compound; symmetry; system; observed; theory; remark; result
rock-salt VC; Fm-3m; -; shear modulus = 157 GPa (298 K), Young's modulus = 434 GPa (B1); r2SCAN; -; "density of states within about 0.2 eV of the Fermi level 0.542 states/eV per atom; mean Fermi velocity 4.869 10⁵ m/s; shear modulus (Hill average) 231.7 GPa; Young's modulus (Hill average) 560.5 GPa; elastic constant C11 669.4 GPa; elastic constant C12 147.9 GPa"
CoRh4Al5; P4/m; at 10 GPa; -; PBEsol; -; density of states within about 0.2 eV of the Fermi level 0.275 states/eV per atom
HfTaWN3; Imm2; -; -; PBE; -; density of states within about 0.2 eV of the Fermi level 0.365 states/eV per atom
trigonal TaSnSe₄; #164; +3% isotropic strain within the (0001) plane; -; PBE+D3(BJ); -; "density of states within about 0.2 eV of the Fermi level 0.396 states/eV per atom; energy relative to the unstrained cell 18.24 meV/atom; mean in-plane stress, positive in tension 3.939 GPa"
trigonal WRu₂Co₃; #156; -; -; PW91; -; "density of states within about 0.2 eV of the Fermi level 1.152 states/eV per atom; spin polarisation near the Fermi level -1.92 %; largest spin moment on one atom 1.240 μB"
orthorhombic Mn₂CoNi; #47; -; -; LDA; not the ground state; "density of states within about 0.2 eV of the Fermi level 1.692 states/eV per atom; largest spin moment on one atom 0.000 μB"
CdCuSb; F-43m; on the lattice of MgCuSb; -; r2SCAN; -; "density of states within about 0.2 eV of the Fermi level 0.265 states/eV per atom; mean Fermi velocity 8.502 10⁵ m/s"
Ni4SiGe3; Pm; +2% uniaxial strain along [001]; -; optB88-vdW; -; density of states within about 0.2 eV of the Fermi level 0.315 states/eV per atom
monoclinic PtNiCu₂; #8; -; -; r2SCAN; -; "density of states within about 0.2 eV of the Fermi level 0.750 states/eV per atom; mean Fermi velocity 3.211 10⁵ m/s; largest spin moment on one atom 0.610 μB"
C15 ZrMo₂; #227; uniaxial ε_[110] = +1.6%, ε⊥ = 0; -; PBEsol; -; "density of states within about 0.2 eV of the Fermi level 0.554 states/eV per atom; energy relative to the unstrained cell 3.852 meV/atom; uniaxial stress, positive in tension 4.451 GPa"
trigonal MnFeTe₂; #164; -0.5% isotropic strain within the (0001) plane; -; PBEsol; -; "density of states within about 0.2 eV of the Fermi level 0.598 states/eV per atom; spin polarisation near the Fermi level 2.23 %; largest spin moment on one atom 3.399 μB; energy relative to the unstrained cell 0.537 meV/atom; mean in-plane stress, positive in tension -0.775 GPa"
hexagonal ScB₂; #191; using the YB₂ cell parameters; -; PBEsol; -; "density of states within about 0.2 eV of the Fermi level 0.369 states/eV per atom; mean Fermi velocity 5.547 10⁵ m/s"
tetragonal GaGe; #119; -; -; PBEsol; -; "density of states within about 0.2 eV of the Fermi level 0.453 states/eV per atom; mean Fermi velocity 11.40 10⁵ m/s"
cubic LiAg₂Sn; #225; using the LiPd₂Sn cell parameters; -; PBEsol; -; "density of states within about 0.2 eV of the Fermi level 0.203 states/eV per atom; mean Fermi velocity 13.26 10⁵ m/s"
orthorhombic IrCuAl; #74; pressure: 12 GPa; -; revPBE; -; density of states within about 0.2 eV of the Fermi level 0.492 states/eV per atom
CrH2; Fm-3m; -; -; LDA; not the ground state; "density of states within about 0.2 eV of the Fermi level 0.642 states/eV per atom; mean Fermi velocity 3.346 10⁵ m/s"
monoclinic ordered Sn₀.₅Ge₀.₅; #8; -; -; r2SCAN; -; density of states within about 0.2 eV of the Fermi level 0.395 states/eV per atom
Ta6Mo; C2/m; +2% uniaxial strain along [010]; -; PBEsol; -; "density of states within about 0.2 eV of the Fermi level 1.102 states/eV per atom; energy relative to the unstrained cell 3.895 meV/atom; uniaxial stress, positive in tension 3.729 GPa"
tetragonal Zr₂Fe; -; uniaxial strain ε = +0.5% along [100]; -; PBEsol; -; "density of states within about 0.2 eV of the Fermi level 1.011 states/eV per atom; energy relative to the unstrained cell 0.113 meV/atom; uniaxial stress, positive in tension 0.349 GPa"
orthorhombic Y₂Al₂GeSi; #38; pressure: 4 GPa; -; optB88-vdW; -; density of states within about 0.2 eV of the Fermi level 0.271 states/eV per atom
CaAgGaSb2; P3m1; +1% biaxial strain in the (10-10) plane; -; SCAN; -; density of states within about 0.2 eV of the Fermi level 0.270 states/eV per atom
orthorhombic Pb₂Si; #44; uniaxial strain ε = +1.5% along [100]; -; LAK; -; "density of states within about 0.2 eV of the Fermi level 0.194 states/eV per atom; energy relative to the unstrained cell 0.766 meV/atom; uniaxial stress, positive in tension 0.546 GPa"
tetragonal VWO₄; #119; -; -; MS2; -; density of states within about 0.2 eV of the Fermi level 0.339 states/eV per atom
cubic TiNbCu₄; #216; +1% isotropic strain within the (001) plane; -; PW91; -; density of states within about 0.2 eV of the Fermi level 1.601 states/eV per atom
tetragonal LaFe₂Si₂; #139; -; -; WC; -; density of states within about 0.2 eV of the Fermi level 0.681 states/eV per atom
monoclinic Ni₃Al₄; #12; uniaxial ε_[010] = +1%, ε⊥ = 0; -; LDA; -; "density of states within about 0.2 eV of the Fermi level 0.487 states/eV per atom; energy relative to the unstrained cell 0.708 meV/atom; uniaxial stress, positive in tension 1.775 GPa"
Hf2Zr3C5; R-3m; -0.5% biaxial strain in the (10-10) plane; -; PBE; -; "density of states within about 0.2 eV of the Fermi level 0.148 states/eV per atom; energy relative to the unstrained cell 1.095 meV/atom; mean in-plane stress, positive in tension -2.604 GPa"
trigonal Zr₃TaAl₂C₂; #156; -; -; LAK; -; density of states within about 0.2 eV of the Fermi level 0.336 states/eV per atom
tetragonal Al₂O₂Se; #139; -; -; WC; -; density of states within about 0.2 eV of the Fermi level 0.138 states/eV per atom
trigonal TiTaW₂N₄; #156; pressure: 1.5 GPa; -; PBE; -; density of states within about 0.2 eV of the Fermi level 0.497 states/eV per atom
rock-salt HfN; #225; -; -; LDA; -; "density of states within about 0.2 eV of the Fermi level 0.292 states/eV per atom; mean Fermi velocity 11.26 10⁵ m/s"
VPtTe4; P2/m; -2.4% uniaxial strain along [100], other dimensions held; -; PBE+D3(BJ); -; "density of states within about 0.2 eV of the Fermi level 0.595 states/eV per atom; spin polarisation near the Fermi level 46.18 %; largest spin moment on one atom 1.538 μB; energy relative to the unstrained cell 3.551 meV/atom; uniaxial stress, positive in tension -1.821 GPa"